{"formula": "B2 LaHg", "xc": "DFT-r2SCAN", "crystallographic density D_x [g cm⁻³]": 9.53, "cohesive energy (E_coh) [eV atom⁻¹]": 2.78, "density of states at the Fermi energy [per eV per atom]": 1.06}
{"formula": "monoclinic CsWO3(OH)", "sg": "P21/c", "xc": "DFT-r2SCAN", "crystallographic density D_x [g cm⁻³]": 5.98, "cohesive energy (E_coh) [eV atom⁻¹]": 5.27}
{"formula": "monoclinic Be2GeF6", "sg": "C2", "xc": "r2SCAN+rVV10", "crystallographic density D_x [g cm⁻³]": 3.09, "decomposition energy (negative if stable) [meV per atom]": 47, "cohesive energy (E_coh) [eV atom⁻¹]": 4.95}
{"formula": "orthorhombic Cs3BN2", "sg": "Immm", "xc": "r2SCAN+rVV10", "crystallographic density D_x [g cm⁻³]": 4.87, "cohesive energy (E_coh) [eV atom⁻¹]": 3.60}
{"formula": "LiPt6Sb", "sg": "Fm-3m", "xc": "DFT-r2SCAN", "crystallographic density D_x [g cm⁻³]": 17.45, "decomposition energy (negative if stable) [meV per atom]": 33, "cohesive energy (E_coh) [eV atom⁻¹]": 5.11, "density of states at the Fermi energy [per eV per atom]": 0.58}
{"formula": "trigonal Pb2Al2Te5", "sg": "P-3m1", "xc": "r2SCAN+rVV10", "crystallographic density D_x [g cm⁻³]": 6.04, "cohesive energy (E_coh) [eV atom⁻¹]": 3.34}
{"formula": "orthorhombic lithium antimonate", "sg": "Pnma", "xc": "DFT-r2SCAN", "crystallographic density D_x [g cm⁻³]": 5.74, "decomposition energy (negative if stable) [meV per atom]": 40, "cohesive energy (E_coh) [eV atom⁻¹]": 4.34}
{"formula": "V2B2P", "sg": "P-6m2", "xc": "DFT-r2SCAN", "crystallographic density D_x [g cm⁻³]": 5.23, "cohesive energy (E_coh) [eV atom⁻¹]": 5.88, "density of states at the Fermi energy [per eV per atom]": 0.452}
{"formula": "tetragonal LaAcO2Te", "sg": "P4/mmm", "xc": "DFT-r2SCAN", "crystallographic density D_x [g cm⁻³]": 7.40, "decomposition energy (negative if stable) [meV per atom]": 5, "cohesive energy (E_coh) [eV atom⁻¹]": 6.37}
{"formula": "monoclinic Tl3PTeSe2", "sg": "Cm", "xc": "r2SCAN+rVV10", "crystallographic density D_x [g cm⁻³]": 7.55, "decomposition energy (negative if stable) [meV per atom]": 57, "cohesive energy (E_coh) [eV atom⁻¹]": 2.94}
{"formula": "triclinic LiB5CH5", "sg": "P-1", "xc": "DFT-r2SCAN", "crystallographic density D_x [g cm⁻³]": 1.05, "decomposition energy (negative if stable) [meV per atom]": 156, "cohesive energy (E_coh) [eV atom⁻¹]": 4.49}
{"formula": "orthorhombic NaOH·2H2O", "sg": "Pmm2", "xc": "r2SCAN+rVV10", "crystallographic density D_x [g cm⁻³]": 1.83, "cohesive energy (E_coh) [eV atom⁻¹]": 3.52}
{"formula": "hexagonal LiCaCuZn3", "sg": "P-6m2", "xc": "DFT-r2SCAN", "crystallographic density D_x [g cm⁻³]": 5.07, "decomposition energy (negative if stable) [meV per atom]": 12, "cohesive energy (E_coh) [eV atom⁻¹]": 2.22, "density of states at the Fermi energy [per eV per atom]": 0.53}
{"formula": "hexagonal Hf2Ta2Cu3", "sg": "P6/mmm", "xc": "DFT-r2SCAN", "crystallographic density D_x [g cm⁻³]": 13.41, "cohesive energy (E_coh) [eV atom⁻¹]": 5.82, "density of states at the Fermi energy [per eV per atom]": 0.85}
{"formula": "tetragonal Li2Al5H", "sg": "I-4m2", "xc": "DFT-r2SCAN", "crystallographic density D_x [g cm⁻³]": 2.11, "cohesive energy (E_coh) [eV atom⁻¹]": 3.03, "density of states at the Fermi energy [per eV per atom]": 0.222}
{"formula": "B2 VRu", "sg": "Pm-3m", "xc": "DFT-PBE", "crystallographic density D_x [g cm⁻³]": 9.28, "decomposition energy (negative if stable) [meV per atom]": -11, "cohesive energy (E_coh) [eV atom⁻¹]": 6.30, "density of states at the Fermi energy [per eV per atom]": 1.43}
{"formula": "RbK2ScV2O8", "sg": "P-3m1", "xc": "DFT-r2SCAN", "crystallographic density D_x [g cm⁻³]": 3.35, "decomposition energy (negative if stable) [meV per atom]": -13, "cohesive energy (E_coh) [eV atom⁻¹]": 5.55}
{"formula": "tetragonal Mg2HgIn2", "sg": "I4/mmm", "xc": "r2SCAN+rVV10", "crystallographic density D_x [g cm⁻³]": 7.14, "cohesive energy (E_coh) [eV atom⁻¹]": 2.07, "density of states at the Fermi energy [per eV per atom]": 0.353}
{"formula": "cubic Y4Pt3", "sg": "I-43d", "xc": "DFT-r2SCAN", "crystallographic density D_x [g cm⁻³]": 9.44, "cohesive energy (E_coh) [eV atom⁻¹]": 5.95, "density of states at the Fermi energy [per eV per atom]": 0.407}
{"formula": "monoclinic Ca2TiSiO6", "sg": "P21/c", "xc": "DFT-r2SCAN", "crystallographic density D_x [g cm⁻³]": 4.13, "decomposition energy (negative if stable) [meV per atom]": 69, "cohesive energy (E_coh) [eV atom⁻¹]": 6.35}
{"formula": "Y3SnC", "sg": "Pm-3m", "xc": "DFT-r2SCAN", "crystallographic density D_x [g cm⁻³]": 5.66, "density of states at the Fermi energy [per eV per atom]": 0.44}
{"formula": "tetragonal LiAgMgI4", "sg": "I-4", "xc": "r2SCAN+rVV10", "crystallographic density D_x [g cm⁻³]": 4.31, "decomposition energy (negative if stable) [meV per atom]": 36, "cohesive energy (E_coh) [eV atom⁻¹]": 2.73}
{"formula": "rhombohedral Ca7Mg5Te4O24", "sg": "R3", "xc": "DFT-r2SCAN", "crystallographic density D_x [g cm⁻³]": 4.63, "decomposition energy (negative if stable) [meV per atom]": 35}
{"formula": "monoclinic Te3I4Br4", "sg": "C2/m", "xc": "optB86b-vdW", "crystallographic density D_x [g cm⁻³]": 4.81}
{"formula": "cubic Sc2ZnSn", "sg": "Fm-3m", "xc": "DFT-r2SCAN", "crystallographic density D_x [g cm⁻³]": 5.58, "decomposition energy (negative if stable) [meV per atom]": 135, "cohesive energy (E_coh) [eV atom⁻¹]": 3.68, "density of states at the Fermi energy [per eV per atom]": 0.32}
{"formula": "tetragonal Sr2CaCd3Sb4", "sg": "I-42d", "xc": "DFT-r2SCAN", "crystallographic density D_x [g cm⁻³]": 5.88, "decomposition energy (negative if stable) [meV per atom]": 138, "cohesive energy (E_coh) [eV atom⁻¹]": 2.60}
{"formula": "rhombohedral MgHfAs2", "sg": "R-3m", "xc": "DFT-r2SCAN", "crystallographic density D_x [g cm⁻³]": 7.14, "density of states at the Fermi energy [per eV per atom]": 0.147}
{"formula": "NaTmPb2", "sg": "P4/mmm", "xc": "DFT-r2SCAN", "crystallographic density D_x [g cm⁻³]": 9.01, "decomposition energy (negative if stable) [meV per atom]": 28, "density of states at the Fermi energy [per eV per atom]": 0.30}
{"formula": "Ag2PdCl4", "sg": "P4/mmm", "xc": "DFT-r2SCAN", "crystallographic density D_x [g cm⁻³]": 4.87, "decomposition energy (negative if stable) [meV per atom]": 59, "cohesive energy (E_coh) [eV atom⁻¹]": 2.74}
{"formula": "monoclinic Zn2NiGeO5", "sg": "Cm", "xc": "DFT-r2SCAN", "crystallographic density D_x [g cm⁻³]": 6.19, "decomposition energy (negative if stable) [meV per atom]": 155, "cohesive energy (E_coh) [eV atom⁻¹]": 4.35}
{"formula": "trigonal Ti3VSn2N2", "sg": "P3m1", "xc": "DFT-r2SCAN", "crystallographic density D_x [g cm⁻³]": 6.73, "cohesive energy (E_coh) [eV atom⁻¹]": 5.39, "density of states at the Fermi energy [per eV per atom]": 0.58}
{"formula": "rhombohedral K2Cu5P3", "sg": "R3m", "xc": "r2SCAN+rVV10", "crystallographic density D_x [g cm⁻³]": 4.49, "decomposition energy (negative if stable) [meV per atom]": 28, "cohesive energy (E_coh) [eV atom⁻¹]": 3.59, "density of states at the Fermi energy [per eV per atom]": 0.35}